Simulation summary

[GGA-PBEsol] MgCa [Pm-3m]: ρ = 1.77 g cm⁻³, energy above the convex hull of competing phases = 3 meV atom⁻¹, electronic DOS g(EF) = 0.86 per eV per atom
[SCAN] strontium scandate [Pnma]: ρ = 4.63 g cm⁻³ [experiment: density = 4.59 g/cm³]
[r²SCAN+U] V5MnO12 [Pm]: ρ = 4.74 g cm⁻³
[r²SCAN+rVV10] gallium(II) sulfide [R-3m]: ρ = 3.91 g cm⁻³, energy above the convex hull of competing phases = 6 meV atom⁻¹, atomisation energy per atom = 3.82 eV/atom [experiment: GaS (hexagonal (lamellar), P63/mmc): density = 3.86 g/cm³]
[GGA-PBEsol] Al6Pt2Ni [P-3m1]: ρ = 6.89 g cm⁻³, electronic DOS g(EF) = 0.42 per eV per atom
[r²SCAN] R-niobium(V) oxide: ρ = 4.50 g cm⁻³, energy above the convex hull of competing phases = 8 meV atom⁻¹, atomisation energy per atom = 6.75 eV/atom [experiment: Nb2O5 (phase not stated): density = 4.55 g/cm³, cohesive energy = 6.79 eV per atom]
[r²SCAN] Hf2YN2 [R-3m]: ρ = 10.41 g cm⁻³, energy above the convex hull of competing phases = 24 meV atom⁻¹, atomisation energy per atom = 6.87 eV/atom, electronic DOS g(EF) = 0.37 per eV per atom
[r²SCAN] Se3S [P3121]: ρ = 3.86 g cm⁻³, energy above the convex hull of competing phases = 28 meV atom⁻¹, atomisation energy per atom = 2.61 eV/atom